First-principles data

crystal  system  theory  remark  result
beta-trisilicon tetranitride  Pd substituting for Si, in the growth that favours it most, with chemical potentials relative to the elements of -0.28 eV for Pd and -1.6 eV for Si  r²SCAN with HSE06 band edges  not checked against measurements  defect formation energy of the +2 charge state for EF at the valence band edge 6.86 eV; defect formation energy of the +1 charge state for EF at the valence band edge 6.94 eV; defect formation energy of the 0 charge state for EF at the valence band edge 7.70 eV; defect formation energy of the -1 charge state for EF at the valence band edge 9.47 eV; defect formation energy of the -2 charge state for EF at the valence band edge 12.46 eV; E_form (EF at midgap) 6.59 eV
amorphous In-Ga-Zn oxide (In:Ga:Zn = 3:1:2)  O atom (bonded to 3 In and 1 Zn; 3.00 Å from the defect) at an O vacancy holding one H (charge +1; as H on metal; the missing O was bonded to 3 In; nearest metals In at 2.0 Å, In at 2.0 Å, In at 2.2 Å, Ga at 3.5 Å and Zn at 3.7 Å)  LAK on r²SCAN geometries  such values missed their lab check; a learned potential made the glass; the sign means little, as η is near 1  oxygen-17 quadrupolar coupling C_Q -1.61 MHz
acid hydrolysis of the Si-O bond in the silicon oxynitride cluster model Si(NH2)(OH)2-OSiH3 by aqueous H3O⁺  3 further explicit waters, etchant at 1 mol/L, associative path  ωB97M-V/C-PCM//B3LYP-D4  this method missed its lab check  Gibbs free energy of the fourth transition state (Si-O bond cleavage) relative to the separated reactants at 25 °C 15.1 kJ mol⁻¹; ΔGPC relative to isolated reactants (T = 25 °C) 7.8 kJ mol⁻¹
amorphous In-Ga-Zn oxide (In:Ga:Zn = 2:1:3)  Ga atom (bonded to 4 O; 3.55 Å from the defect) at an O vacancy holding two H (charge 0; as two H on metals; the missing O was bonded to 1 In and 2 Zn; nearest metals Zn at 2.2 Å, In at 2.2 Å, Zn at 2.4 Å, In at 2.9 Å and Zn at 3.2 Å)  r2SCAN  not checked against measurements; a learned potential made the glass; with the core hole its sign may differ  initial-state ΔBE(Ga 1s) vs. the Ga mean in the defect-free film -0.10 eV; initial-state Ga 1s core-level shift (CLS) from the same atom's binding energy in the pristine structure -0.03 eV